First-principles data

1. free-standing HfO2 slab (parent phase: monoclinic P21/c, orientation: (110), cation layers: 8), biaxially strained by +3%, no adsorbates: HSE06 on r2SCAN+rVV10 geometries (remark: this method missed its lab check; the k-mesh can miss a band edge) ionisation energy from the bulk band edge (mean of both faces) 6.79 eV
2. substrate-free TiO2 film (tetragonal rutile, P42/mnm) with (110) orientation and 4 layers of cations, pristine surface: HSE06 on r2SCAN+rVV10 geometries (remark: this method missed its lab check; the k-mesh can miss a band edge) ionisation energy from the bulk band edge (mean of both faces) 8.21 eV
3. substrate-free ZrO2 film 8 cation layers thick, cut parallel to the (101) plane of the tetragonal P42/nmc crystal, Miller indices refer to a 3.6 × 3.6 × 5.2 Å cell, 4 O per 45 Å² cell on each surface replaced by 2 F each: one-shot HSE06 on r2SCAN+rVV10 orbitals and geometries (remark: not checked against measurements; it may have no barrier to the lower form; only metastable; the k-mesh can miss a band edge) E_vac − E_VBM at the surface with the higher E_vac 9.95 eV, ionization energy of the surface with the lower vacuum level 9.92 eV, electron affinity (E_vac − EC), higher-E_vac face 4.27 eV, EA (lower-vacuum-level face) 4.25 eV, calculated band gap Eg (counting any surface states) 5.67 eV
4. free-standing (011) slab of polar orthorhombic (Pca21) Hf0.5Zr0.5O2 with 8 cation layers, c-axis polarization, Hf and Zr occupying alternate planes, 1×2 lateral cell, adsorbed F⁻ on the positive face and F on O sites on the negative face, each at a coverage of 3 per 75 Å²: one-shot HSE06 on r2SCAN+rVV10 orbitals and geometries (remark: not checked against measurements; the k-mesh can miss a band edge) ionisation potential at the positive polar surface 7.60 eV, ionization energy of the negative polar surface 7.61 eV, E_vac − E_CBM at the positive polar face 2.42 eV, P− surface electron affinity 2.43 eV, calculated band gap Eg (counting any surface states) 5.18 eV
5. freestanding corundum-type Al2O3 (α phase, R-3c) nanosheet with (01-12) faces and a thickness of 8 cation layers, indexed in a 4.8 × 4.8 × 13.0 Å basis, double-sided H2O adsorption, 1 per side per 24 Å² cell: r2SCAN+rVV10 (remark: the same calculation in HSE06 missed its lab check; sensitive to the arrangement of H; the k-mesh can miss a band edge) ionisation energy from the bulk band edge (mean of both faces) 7.05 eV